Simulation summary

Crystal	Symmetry	Case	Functional	Remark	Result
tetragonal MoSi2	I4/mmm, No. 139	(001) cleavage through a layer of substitutional Cu on Mo sites, C11b structure, 2.44 Cu per nm² or 1 per 4 primitive cells of the plane, neutral cell, cut between atomic planes 1.33 Å apart, with Si outermost on both sides, with Cu on the relaxed surface after cleaving	r²SCAN	-	Bader charge on Cu -0.17 e; shortest copper-silicon distance 2.34 angstrom; signed perpendicular distance Δz of Cu above the outermost atom of the host -1.52 angstrom
monoclinic HfO2	-	substitutional W on the Hf site complexed with substitutional Sr on the Hf site, in its lowest form at each charge	r²SCAN	not checked against measurements	Ω_rel for q = -1 with EF at the valence-band maximum 8.6 Å^3; relaxation volume (charge state -1, electron reservoir at the CBM) 7.8 Å^3
conversion of the ring species cyclo[CCCH2CH2CCCH2CH2]* to cyclo[CCCH2CH2CCCH2CH]* with release of H* onto Ir(100)	-	-	rev-vdW-DF2	-	C–H distance in the transition state, breaking bond 1.55 angstrom; imaginary frequency of the transition state (magnitude, rigid slab) 836 cm⁻¹; net adsorbate charge at the transition state from Bader analysis -0.61 e; zero-point energy correction to the forward activation energy -0.18 eV
gas-phase abstraction Pt(CH3)3Cp + Cl → Pt(CH2)(CH3)2Cp + HCl	-	-	PBE0-D3(BJ) on a saddle from the learned potential OrbMol-v2	not checked against measurements; DFT didn't confirm this saddle	relative electronic energy of the doublet TS (separated reactants = 0) -53.1 kJ mol⁻¹
Ru(0001) with 1 ML of H in fcc sites	-	C atom (bonded to 3 H and N; one of 2 alike) of intact adsorbed SiH3(NMe2), coverage 0.99 per nm²	r2SCAN ΔSCF on r2SCAN+rVV10 geometries	its lab check passed, but had no case like this	BE(C 1s) relative to the Fermi edge with single-line experimental calibration 285.64 eV
amorphous InGaZnO4 of low density (5.24 g/cm³)	-	O atom (neighbours Zn at 1.92 Å (which has 4 O), In at 2.07 Å (4 O), In at 2.12 Å (4 O); 1.87 Å from the defect) at an O vacancy (charge +2; the missing O was bonded to 1 In, 1 Ga and 1 Zn; nearest metals Zn at 1.8 Å, In at 2.3 Å, Ga at 2.5 Å, Ga at 3.5 Å and In at 4.0 Å)	r2SCAN with half a core hole	such values missed their lab check; a learned potential made the glass; includes a lasting rearrangement of the glass	change in oxygen K-edge X-ray absorption onset energy from that of the same atom without the defect 0.77 eV; O K-edge NEXAFS centroid shift referenced to the same atom without the defect -0.38 eV
bare 4H-SiC(11-20)	-	etch step ClF3(g) → ClF (near the surface, with no covalent bond to it) + 2 F (each on 1 Si) (ClF3 breaking its Cl-F bond), 1.07 nm² cell	RPBE//r2SCAN+rVV10	not checked against measurements; its electronic state is in doubt	reaction energy from the separated reactants to the product -6.31 eV
amorphous In-Ga-Zn-O (In:Ga:Zn = 2:1:3)	-	In atom (bonded to 5 O; 2.60 Å from the defect) at two interstitial H from a split H2 (charge 0; as one H on metal and a hydroxyl; the metals nearest to either H are Zn at 1.7 Å, Zn at 1.8 Å, Zn at 2.2 Å, In at 2.6 Å and In at 2.8 Å)	LAK on r2SCAN geometries	such values missed their lab check, which had only other elements; a learned potential made the glass	indium-115 quadrupolar coupling C_Q -208 MHz
monoclinic ZrO2	P21/c, No. 14	substitutional Ta on the Zr site complexed with substitutional Al on the Zr site, charge +1, spin 1/2, about C1 symmetry	r2SCAN on HSE06 geometries	a lower, rearranged state exists	total spin population on the Al atoms -0.01 electrons; total spin population on the O atoms 1.04 electrons; total spin population on the Ta atoms 0.00 electrons; total spin population on the Zr atoms -0.03 electrons
(110) face of bare copper	-	ordered monolayer of the carboxylic acid C7H6O2 (R-COOH → RCOO* + ½ H2, R = phenyl), 3.19 molecules per nm², 2 per cell	rev-vdW-DF2	this kind of calculation missed its lab check; such tilts were far too large	average tail tilt angle from the surface normal 58.5 °
homogeneous gas-phase protolytic reaction between WO(NH2)3Cl and NH3 producing WO(NH2)4 and HCl	-	-	CCSD(T)//ωB97X-D3(BJ)	the same calculation in ωB97M-V missed its lab check on activation energies; the saddle lies below the separated products; its basis overbinds saddles with such heavy atoms, so the barrier is probably too low	enthalpy of the singlet transition state relative to the separated reactants at 298 K 69.1 kJ mol⁻¹
distorted, bare (100) slab of cubic TaN	-	N atom (bonded to H, C and N, and to Ta of the surface) of intact adsorbed benzotriazole, coverage 0.65 per nm²	RPBE ΔSCF on r2SCAN+rVV10 geometries	its lab check passed, but had no case like this; the thin slab distorts; the surface is metastable, as it has a lower form; the slab is probably too thin, so it may be 0.4 eV off	BE(N 1s) relative to the Fermi edge with single-line experimental calibration 400.72 eV; N 1s relative binding energy (substrate line set to zero) 2.27 eV
α-cristobalite SiO2(101) with 4.9 single Si-OH groups per nm²	-	reaction O-Sb(OEt)2* + H2O → O-Sb(OH)(OEt)* + EtOH (co-reactant's ligand exchange; following O-H* + Sb(OEt)3 → O-Sb(OEt)2* + EtOH; the grafted Sb is bonded to one O of the surface), 1.63 nm² cell	HSE06-D3(BJ)//r2SCAN+rVV10	not checked against measurements	pre-reaction adsorption energy, negative when bound -0.77 eV; reaction energy from separated reactants to separated products 0.27 eV; reaction energy at the most stable site found, from separated reactants to separated products 0.12 eV; E(adsorbed products) − E(separated reactants), before desorption 0.20 eV; desorption energy of the gas-phase product 0.07 eV
α-Al2O3	R-3c	Os on Al's site, charge +2, spin 3/2, about C3 symmetry, nucleus: Al with 6 O at 1.84 to 1.98 Å, 3.52 Å from the atom with the most spin, mean of 3 alike	r2SCAN on HSE06 geometries	the isotropic part lacks core polarization	²⁷Al isotropic hyperfine coupling constant 1.72 MHz; ²⁷Al dipolar hyperfine coupling b (A∥ = a_iso + 2b) 0.61 MHz
reaction Ni(Me-amd)2(g) + Si2H6(g) → NiSi2(s) + 2 HMe-amd(g) + 2 H2(g)	-	HMe-amd: N,N'-dimethylacetamidine, Me-amd: N,N'-dimethylacetamidinate	ωB97M(2) with measured sublimation enthalpies and rev-vdW-DF2's formation energy of the solid	the same calculation in ωB97M-V missed its lab check	298 K reaction enthalpy -2.20 eV
a shorted capacitor of polar (Pca21) ZrO2 (001) between Ti-ended TiN(111) electrodes	-	8 cation planes thick, rock-salt TiN strained to fit the film, abrupt single-domain model, polarization counted from cubic fluorite, with 1/2 O removed for each outermost cation at its top interface, polarized away from the top interface	LDA on r2SCAN+rVV10 geometries	not checked against measurements; includes any change in the interface's reconstruction	energy relative to the stoichiometric interface (O2 reference at 0 K, uncorrected) 5.63 eV per O removed
Sn on Ga's site with added H near the interface of amorphous HfO2 on amorphous InGaZnO4	-	1.2 Å into the amorphous InGaZnO4 from interface 1	HSE06	one site in one model; includes a wider rearrangement of the stack; not checked against measurements	hydrogen binding energy (positive when bound, relative to the free atom) for a charge-conserving reaction at q = 0 3.93 eV
displacement of 4 H2O from [Co(H2O)6]²⁺(aq) by C6H18N4(aq) to form [Co(C6H18N4)(H2O)2]²⁺(aq)	-	ligand, in any protonation state: triethylenetetramine	LC-ωPBE-D3(BJ)/SMD//B3LYP-D4 with no outer waters	the same calculation in ωB97M-V/SMD missed its lab check; the method's mean absolute error on like measurements is 10.4 log units	log K for binding at 25 °C 30.1
RhSi	Pnma	Br migration by the interstitial mechanism, at rest Br takes a site of Si and pushes that atom out	r2SCAN+rVV10 on rescaled r2SCAN geometries	not checked against measurements; the lowest interstitial has a host atom off its site, which may take a high barrier to reach; the small cell strains the interstitial, raising its energy; the small cell strains the saddle, raising its energy; a lower path may have been missed	activation energy for migration along [010] neglecting zero-point energy 2.22 eV; migration energy Em along [010] including r2SCAN ZPE 2.21 eV
the reaction Zr(CH3CH(CH2)CH3)Br3* + H* → ZrBr3* + CH3CH(CH3)CH3* on Al-terminated D023-ZrAl3(110)	-	-	harmonic transition-state theory on RPBE//rev-vdW-DF2	-	log10 of the forward reaction rate per site in s⁻¹ at unit coverages and 200 °C 7.3; log10 of the forward reaction rate per site in s⁻¹ at unit coverages and 300 °C 8.4; log10 of the forward reaction rate per site in s⁻¹ at unit coverages and 400 °C 9.1; log₁₀(k_−1/s⁻¹), reverse step, per site with θ = 1 for each reacting adsorbate, T = 300 °C 3.7
As2Se3 (amorphous)	-	one NH3 molecule, at one cell's bottleneck, centred 2.09 Å from the nearest atom of the undisturbed glass, closest contact N to As 2.48 Å	r2SCAN+rVV10	not checked against measurements; a learned potential made the glass; a lower path may be missing	gas permeation barrier, taken as the maximum insertion energy along the easiest path through the glass with respect to the free gas 0.12 eV; ZPE correction to the permeation barrier 0.09 eV
inward migration of C at the ZrSi2(021) surface with Si termination	-	axes c < a < b, 1.6 C atoms/nm², from its most stable site up to 2.58 Å deep to that 2.58 to 5.16 Å deep	BEEF-vdW + harmonic transition-state theory on rescaled rev-vdW-DF2 geometries and vibrations	not checked against measurements; a host atom moved far off its site	log₁₀[k(200 °C)/s⁻¹] -11.7; log₁₀[k(300 °C)/s⁻¹] -7.4; log₁₀[k(400 °C)/s⁻¹] -4.4
Y2O3	Ia-3	bixbyite-type structure, in tension along [100], other stresses relaxed	r²SCAN	-	lateral strain normal to both the tensile axis and [010] at 1% elongation -0.3 %; lateral strain normal to both the tensile axis and [010] at 2.5% elongation -0.8 %; lateral strain normal to both the tensile axis and [010] at 5% elongation -1.5 %; lateral strain normal to both the tensile axis and [010] at 7.5% elongation -2.2 %; lateral strain normal to both the tensile axis and [010] at 10% elongation -2.8 %; lateral strain normal to both the tensile axis and [010] at 12.5% elongation -3.3 %
amorphous In-Ga-Zn-O (In:Ga:Zn = 2:3:1)	-	O atom (bonded to 1 In and 2 Ga; 3.58 Å from the defect) at an O vacancy holding one H (charge -1; as H on metal; the missing O was bonded to 1 In and 2 Ga; nearest metals In at 1.8 Å, Ga at 1.8 Å, Ga at 2.4 Å, Zn at 2.8 Å and In at 2.9 Å)	LAK on r2SCAN geometries	such values missed their lab check; a learned potential made the glass; metals trap two of the electrons, and in HSE06 such forms are almost never as stable as charge +1	C_Q(¹⁷O) 4.34 MHz
6L WSe2 (AbA/BcB/CaC/AbA/CaC/AbA)	-	sites lettered from the bottom, anions in capitals	optB86b-vdW	not checked against measurements; sensitive to the choice of valence shells	perpendicular separation of neighbouring atomic planes across the gap between layers 1 and 2 from the bottom 3.197 angstrom; perpendicular separation of neighbouring atomic planes across the gap between layers 2 and 3 from the bottom 3.198 angstrom; perpendicular separation of neighbouring atomic planes across the gap between layers 3 and 4 from the bottom 3.198 angstrom; perpendicular separation of neighbouring atomic planes across the gap between layers 4 and 5 from the bottom 3.198 angstrom; perpendicular separation of neighbouring atomic planes across the gap between layers 5 and 6 from the bottom 3.198 angstrom
hexagonal NbSi2	P6222, No. 180	interstitial O, under 1 bar each of H2O and H2, if no compound forms	r2SCAN+rVV10 on rescaled r2SCAN geometries	not checked against measurements	log10 of the equilibrium concentration of dissolved O in atoms per host atom at 100 °C -26.7; log10 of the equilibrium concentration of dissolved O in atoms per host atom at 400 °C -15.8; log10 of the equilibrium concentration of dissolved O in atoms per host atom at 800 °C -10.6
β-Si3N4(0001) surface terminated with 6.0 NH2 and 6.0 NH per nm²	-	band of the rock of CH3 bonded to Si (the lower in wavenumber of 2 such; one mode per cell) at the reacting site after the step N-H* + SiMe3(NMe2) → N-SiMe2(NMe2)* + CH4, 1.5 nm² cell	r2SCAN+rVV10	such values missed their lab check in r2SCAN+rVV10; the product may have lower forms	ω_harm 749 cm⁻¹; ω_harm (D in place of H) 575 cm⁻¹
hexagonal WC	P-6m2, No. 187	(01-12)-oriented surface, WC-type structure, 16.1 Å slab, relaxed in the 1×1 cell, cut between atomic planes 0.41 Å apart, with C outermost on one side and W on the other, on the side cut with C outermost, for the outermost C atom	r²SCAN	r2SCAN probably overstates the clean faces' magnetism	z − z_bulk (z along the outward surface normal) -0.69 angstrom; displacement parallel to the surface from the ideal bulk site 1.54 angstrom; QTAIM atomic charge -1.29 e; shortest carbon-tungsten distance 2.092 angstrom; atomic magnetic moment 0.10 Bohr magnetons
bare MgO(100)	-	Si atom (in Cl3Si; bonded to 3 Cl, and to O of the surface) of the adsorbed product of the step Si2Cl6 → SiCl3* + SiCl3* (SiCl3 = trichlorosilyl), coverage 0.71 per nm²	PBEsol ΔSCF on r2SCAN+rVV10 geometries	its lab check passed, but had no case like this; the product may have lower forms	Si 2p3/2 core-level binding energy (CLBE, from the surface's pre-adsorption vacuum level, aligned to one measured peak) 107.99 eV
I stripping from SiIOC(CH3)(CHC(CH3)(O))* to SiOC(CH3)(CHC(CH3)(O))* + I* on ScSi(010) with Sc/Si termination (axes c < a < b)	-	-	rev-vdW-DF2	-	Si–I distance in the transition state, breaking bond 3.16 angstrom; imaginary frequency of the transition state (magnitude, rigid slab) 31 cm⁻¹; net adsorbate charge at the transition state from Bader analysis -2.07 e; zero-point energy correction to the forward activation energy -0.01 eV
a-Ga2O3	-	Ga atom (bonded to 4 O; 3.43 Å from the defect) (the higher in coupling of 2 such) at an O vacancy with one H 2.4 Å away (charge -1; as H on metal; the missing O was bonded to 4 Ga; the metals nearest to the vacant site are Ga at 1.2 Å, Ga at 1.5 Å, Ga at 3.2 Å, Ga at 3.4 Å and Ga at 3.4 Å)	LAK on r2SCAN geometries	such values missed their lab check; a learned potential made the glass; metals trap two of the electrons	quadrupole interaction constant C_Q of the ⁷¹Ga nucleus 9.7 MHz
interstitial hydrogen near the interface between GeO2 and Ge(111)	-	2.2 Å into the amorphous GeO2 from interface 1, bonded to 1 O at charge +1, bonded to 1 O at charge -1	HSE06	one site in one model; a metastable level; includes a wider rearrangement of the stack; the H stays a proton, with its electrons on the stack's own atoms; this method missed its lab check	trap energy ET − EV for the 0/-1 transition, referenced to the Ge valence band 0.48 eV; E_CBM(Ge) − ε(0/-1) 0.18 eV; thermodynamic transition level ε(0/-1) relative to the valence band maximum of amorphous GeO2 3.85 eV; (0/-1) charge transition level below the CBM of amorphous GeO2 1.34 eV